Calculated properties

Formula  Symmetry  System  Method  Energy relative to the unstrained cell [meV/atom]  Uniaxial stress, positive in tension [GPa]
monoclinic MgCd2SeTe2  #8  +3% uniaxial strain along [010], other dimensions held  r2SCAN+D4  5.850  1.937